Calculated properties

* Zr₆SiGe₅ (space group C2, #5): r2SCAN average distance from Si to its 9 nearest neighbors 2.757 Å, average distance from Ge to its 9 nearest neighbors 2.784 Å